Computed values

Task: estimate the DFT-r2SCAN result for vacancy-mediated hafnium diffusion in ruthenium aluminide (RuAl) (space group Pm-3m, cubic) (starting from Hf on Ru's site and a vacancy of Ru, whose lowest pair has Hf moved to Al's site).
Answer: QB(Hf, TS) from Bader charge analysis 1.31 e, magnetic moment of Hf at the transition state 0 μB, transition-state relaxation volume 12.4 Å^3, closest Hf-Al contact in the saddle-point configuration 2.78 Å and closest Hf-Ru contact in the saddle-point configuration 2.80 Å

Q: What does DFT-r2SCAN give for vacancy-mediated hafnium diffusion in zirconium carbide (ZrC) (space group Fm-3m, cubic) (on Zr's site, paired with a vacancy of Zr)?
A: The QTAIM charge of Hf in the ground-state configuration is 2.01 e, the magnetic moment of Hf in the lowest-energy state is 0 μB, the relaxation volume in the lowest-energy state is 1.3 Å^3 and the minimum Hf-C distance in the ground state is 2.20 Å.

Task: estimate the r2SCAN on r2SCAN+rVV10 geometries result for a surface Hf atom (bonded to 6 O, and to O of the adsorbate; 0.9 Å below the adsorbate-free surface's top heavy atom; one of 2 alike) beside intact adsorbed CoCp(CO)2 on clean monoclinic HfO2(-111) surface (coverage 0.76 per nm²).
Answer: ground-state q_Bader(Hf) 2.65 e

Q: What does DFT-r2SCAN give for decohesion at a (111) layer of hafnium atoms substituting for rhodium in rhodium (Rh) (space group Fm-3m, cubic) (4.0 Hf per nm² or 1 per 4 primitive cells of the plane, neutral cell, cut between atomic planes 2.19 Å apart, with Hf on the relaxed surface after cleaving) (remark: r2SCAN probably overstates the clean faces' magnetism)?
A: The net Bader charge of hafnium is 1.66 e, the d_min(Hf-Rh) is 2.69 Å and the Hf height above the topmost host atom is 0.13 Å.

Task: estimate the r2SCAN on r2SCAN+rVV10 geometries result for a Hf atom (in Cl3Hf; bonded to 3 Cl, and to 3 O of the surface) of reacted HfCl4 (split into Cl3Hf (on In and O) and Cl (on In)) on (111) facet of In2O3 in the bixbyite structure, hydroxylated to 3.4 bridging OH per nm² (coverage 0.56 per nm²) (remark: other products may be lower).
Answer: ground-state q_Bader(Hf) 2.51 e, Bader charge on Hf in the core-hole state, including the charge of the hole 2.56 e and change in adsorbate Bader electron population from the ground state to the core-hole state (overestimates electron transfer) 0.49

Q: What does DFT-r2SCAN give for the hafnium-vacancy pair (Hf_Al–V_La) in rhombohedral perovskite lanthanum aluminate (charge -2, atom: Hf with 6 O at 1.97 to 2.07 Å, part of the defect)?
A: The Hf Bader charge q (ground state) is 2.53 e.

Q: What does DFT-r2SCAN give for Hf on Zr's site next to interstitial F in monoclinic ZrO2 (space group P21/c) (charge -1, atom: Hf with 7 O at 2.05 to 2.26 Å, part of the defect)?
A: The Hf Bader charge q (ground state) is 2.64 e.

Q: What does r2SCAN on r2SCAN+rVV10 geometries give for a Hf atom (bonded to 3 N and 5 C, and to Ge of the surface) of intact adsorbed HfCp(NMe2)3 on bare Ge(100), with buckled dimers (p(2×2)) (coverage 0.78 per nm²) (remark: partly dissociated, with a bond stretched by over 18%; less sure, as electrons probably drifted into a level that the hole pulls down)?
A: The Bader charge on Hf in the core-hole state, including the charge of the hole is 1.95 e and the change in adsorbate Bader electron population from the ground state to the core-hole state (overestimates electron transfer) is 0.61.

Q: What does DFT-r2SCAN give for a hafnium-for-silicon substitution (Hf_Si) in molybdenum disilicide (MoSi2) (space group I4/mmm, tetragonal)?
A: The net Bader charge of hafnium is 1.43 e, the Hf magnetic moment is 0 μB, the trace of the relaxation volume tensor is 11.2 Å^3, the d_min(Hf-Mo) is 2.67 Å and the d_min(Hf-Si) is 2.68 Å.

Task: estimate the DFT-r2SCAN result for vacancy-mediated hafnium diffusion in OsAl (space group Pm-3m, cubic) (starting from Hf on Os's site and a vacancy of Os, whose lowest pair has Hf moved to Al's site).
Answer: QB(Hf, TS) from Bader charge analysis 1.36 e, magnetic moment of Hf at the transition state 0 μB, transition-state relaxation volume 11.7 Å^3, closest Hf-Al contact in the saddle-point configuration 2.76 Å and closest Hf-Os contact in the saddle-point configuration 2.83 Å

Task: estimate the DFT-r2SCAN result for Hf on Al's site next to Mg on Al's site in alpha-Al2O3 (space group R-3c) (charge 0, atom: Hf with 6 O at 1.95 to 2.15 Å, part of the defect).
Answer: Hf Bader charge q (ground state) 2.59 e